When V_O with added F near the a-SiO2/a-InGaZnO4 interface (model 2) (3.2 Å into the amorphous InGaZnO4 from interface 1) is calculated with DFT-r2SCAN (remark: one site in one model; a nearby site is lower; a lower state of another sort isn't counted; a lower structure may be missing; includes a wider rearrangement of the stack; not checked against measurements), the E_reaction (passivation, F2 reservoir) at EF = E_midgap of amorphous InGaZnO4, negative for exothermic is -5.30 eV and the energy of reaction for passivation from HF with 1/2 H2 given off, Fermi energy at midgap of amorphous InGaZnO4 (negative = exothermic) is -2.48 eV.
When V_O + 2 F near the a-Al2O3/a-InGaZnO4 interface (0.7 Å into the amorphous InGaZnO4 from interface 2) is calculated with HISS (remark: one site in one model; a lower structure may be missing; not checked against measurements), the E_reaction (passivation, F2 reservoir) at EF = E_midgap of amorphous InGaZnO4, negative for exothermic is -6.21 eV and the energy of the passivation reaction with 2 HF that releases H2 (negative = exothermic), EF at midgap of amorphous InGaZnO4 is -0.12 eV.